| Crystal | Space group | System | Functional | Remark | Result |
|---|---|---|---|---|---|
| SrPt4P6 | C2/c | - | DFT-PBEsol | - | volume 17.1 Å³ per atom |
| In3AlAsSb3 | Pmm2 | Ge substituting for Al, 1 in 4 | DFT-PBEsol | doubtful | substitution energy 0.89 eV |
| Fe15Pd | Pm-3m | neutral palladium antisite on the iron site (Pd(Fe)) (site 1 of 4), 32-atom cell | N12 | - | density of states within about 0.4 eV of the Fermi level 0.923 states/eV per atom; spin polarisation near the Fermi level -19.20 %; net spin moment of the cell 74.03 μB; largest spin moment on one atom 2.600 μB |
| Cr4N | Fdd2 | - | DFT-PBEsol | - | density of states within about 0.2 eV of the Fermi level 1.071 states/eV per atom; shear modulus (Hill average) 114.5 GPa; Young's modulus (Hill average) 303.5 GPa; Poisson's ratio (Hill average) 0.325; longitudinal speed of sound in a polycrystal 7.814 km/s; transverse speed of sound in a polycrystal 3.981 km/s |
| Zr8Cu2GaPd | P422 | - | SG4 | - | density of states within about 0.4 eV of the Fermi level 1.214 states/eV per atom; energy of mixing from Zr4CuGa and Zr4CuPd in the I422 structure 16.06 meV/atom |
| (0001)-oriented ScFe6Ge4 surface | R-3m | 13.1 Å film | vdW-DF2 | not the ground state | work function 5.11 eV |
| (100)-oriented Rb2VCl3F surface | Immm | 8.4 Å film | DFT-HSE06 | not the ground state | electron affinity 1.22 eV |
| TaCrN | P31m | - | DFT-r2SCAN | - | density of states within about 0.2 eV of the Fermi level 0.628 states/eV per atom |
| Ti5NbAl2C4 | P3m1 | neutral niobium vacancy (V(Nb)), 48-atom cell, from the pure elements | PET-OMAD-S (machine-learned potential) | - | formation energy 4.63 eV |
| (111)-oriented Cs2TcBr6 surface | Fm-3m | 12.1 Å film | DFT (LDA) | - | work function 5.23 eV |
| PdAsO4 | I4_1md | - | SevenNet-0 (machine-learned potential) | - | volume 10.8 Å³ per atom |
| VAl12 | Im-3 | neutral aluminum vacancy (Vac(Al)), 52-atom cell, Al-rich | DFT (LDA) | doubtful: it includes the strain energy of another functional's geometry | formation energy 1.71 eV |
| RhCu2Al3 | P-3m1 | (11-20) surface, 4.2 Å film | DFT-HSE06 | doubtful | density of states within about 0.2 eV of the Fermi level 0.300 states/eV per atom |
| V3W | P4/mmm | neutral tungsten vacancy (Vac(W)), 32-atom cell, W-rich | MACE-MPA-0 (machine-learned potential) | - | formation energy 3.27 eV |
| (101)-oriented Ru2CoAl2 surface | I4/mmm | 9.0 Å film | HISS | - | density of states within about 0.2 eV of the Fermi level 0.308 states/eV per atom; spin polarisation near the Fermi level 14.21 %; largest spin moment on one atom 2.530 μB |
| CsBiO2 | C2/c | neutral bismuth vacancy (V(Bi)), 32-atom cell | DFT-r2SCAN | - | computed gap between filled and empty levels 0.742 eV |